| compound | case | theory | remark | result |
|---|---|---|---|---|
| an N vacancy near the interface of Si3N4 on Si(111) | 5.1 Å into the amorphous Si3N4 from interface 2, at a site bonded to 3 Si | DFT-r2SCAN | one site in one model; one charge is only metastable; not converged with the cell's size; the same calculation in HSE06 missed its lab check | (+1/0) charge transition level above the Si VBM 1.45 eV; (+1/-1) charge transition level above the Si VBM 0.84 eV |
| •Si≡Si3 defect near the SiO$_2$/Si(001) interface in model 3 | in the silicon, 0.9 Å away from interface 2 | TASK | one site in one model; the same calculation in HSE06 failed its lab check | (0/-1) charge transition level above the Si VBM 0.77 eV |
| an O vacancy near the interface of HfO2 on Si(001) | 3.2 Å into the amorphous HfO2 from interface 2, the lower (001) face of Si against HfO2, at a site bonded to 3 Hf | TASK | one site in one model; one charge is only metastable; the same calculation in HSE06 missed its lab check | (+1/0) charge transition level above the Si VBM 1.05 eV |
| a Si vacancy near the interface of pseudomorphic Si0.75Ge0.25 on Si(001) | 2.1 Å into the Si0.75Ge0.25 from interface 1, at a site bonded to 4 Si | DFT-HSE06 | one site in one model; one charge is only metastable; a nearby site is lower; a lower state of another sort isn't counted; this method missed its lab check | (+1/0) charge transition level above the Si VBM 0.05 eV; trap depth below the Si conduction band, +1/0 transition 1.08 eV |
| Si(110) with a SiO$_2$ interlayer beneath HfO$_2$ | Si dangling bond (backed by three Si, a centre of the Pb family) near the interface, 0.9 Å deep in Si, interface 1, top SiO$_2$/Si(110) interface | DFT-r2SCAN | one site in one model; the same calculation in HSE06 failed its lab check | (+1/0) charge transition level above the Si VBM 0.08 eV |
| near-interface H interstitial in Si$_4$O$_5$N$_2$/Si(001) | 1.9 Å deep in the amorphous Si$_4$O$_5$N$_2$ measured from interface #2, number of bonds: 1 to N for charge +1 e, 1 to Si for charge -1 e | TASK | one site in one model; a metastable level in HSE06; its depth differs with its charge; the same calculation in HSE06 missed its lab check | (0/-1) charge transition level above the Si VBM 0.61 eV |
| oxygen vacancy (V_O) in the vicinity of the Si$_2$N$_2$O/Si(001) interface | a-Si$_2$N$_2$O side, 2.3 Å from interface 2, site with 2 Si nearest neighbors | HISS | one site in one model; a metastable level in HSE06; includes a wider rearrangement of the stack; the same calculation in HSE06 missed its lab check | (+2/+1) charge transition level above the Si VBM 0.08 eV |
| an O vacancy near the interface of Hf0.5Zr0.5O2/SiO2 on Si(001) | 2.3 Å into the amorphous SiO2 from interface 3, the second interface of SiO2 with Hf0.5Zr0.5O2, at a site bonded to 2 Si | TASK | one site in one model; a metastable level in HSE06; includes a wider rearrangement of the stack; not converged with the cell's size; the same calculation in HSE06 missed its lab check | (+2/+1) charge transition level above the Si VBM 0.14 eV |